First-principles data

- RhI<sub>2</sub>* dissociation to RhI* + I* on Si-terminated RhSi(011), a MnP-type structure indexed with b < a < c: r²SCAN+rVV10//rev-vdW-DF2 (remark: the same calculation in rev-vdW-DF2 missed its lab check) activation energy from the adsorbed reactant 0.39 eV